formula & space group & case & theory & result \\
\hline
ordered CdTe0.5Se0.5 & P-4m2 & (110) plane strained biaxially by -3.6%, remaining dimensions unchanged & DFT (r2SCAN) & mean distance to the closest neighbouring atom 2.651 Å; shortest bond length from Se to its first coordination sphere 2.619 Å; maximum distance from Se to its first-shell neighbors 2.619 Å \\
VSn3S8 & - & free-standing 2D crystal & DFT (PBE) & mean distance to the closest neighbouring atom 2.489 Å; vertical distance between the top and bottom atoms 2.994 Å; a 7.277 Å; average nearest-neighbor distance at the 6-coordinate V site 2.425 Å \\
Cd3ZnS4 & Cmmm & on the lattice of Cd3ZnSe4 & DFT (PBEsol) & mean distance to the closest neighbouring atom 2.575 Å; S-site bond distance averaged over the first neighbor shell 2.722 Å \\
HfPtSe4 & C2/m & using the TiPtSe4 cell parameters & r2SCAN+rVV10 & mean distance to the closest neighbouring atom 2.554 Å; average nearest-neighbor distance at the 6-coordinate Hf site 2.638 Å \\
Ag5CuSn2 & Pmm2 & (010) plane strained biaxially by -3%, remaining dimensions unchanged & DFT (PBE) & mean distance to the closest neighbouring atom 2.870 Å; shortest bond length from Cu to its first coordination sphere 2.847 Å; maximum distance from Cu to its first-shell neighbors 2.974 Å \\
Sn2GeSiO8 & Pmmm & +1.6% uniaxial deformation along [100], cell otherwise fixed & DFT (PBE) & mean distance to the closest neighbouring atom 1.946 Å; shortest bond length from Si to its first coordination sphere 1.915 Å; maximum distance from Si to its first-shell neighbors 1.959 Å \\
GeSb2P2I2 & R3m & on the lattice of SnSb2P2I2 & DFT (PBE) & mean distance to the closest neighbouring atom 2.855 Å; average nearest-neighbor distance at the 3-coordinate Ge site 2.506 Å \\
Ba2TiMoO6 & I4/mmm & on the lattice of Sr2TiMoO6 & DFT (PBEsol) & mean distance to the closest neighbouring atom 2.122 Å; average nearest-neighbor distance at the 12-coordinate Ba site 2.772 Å \\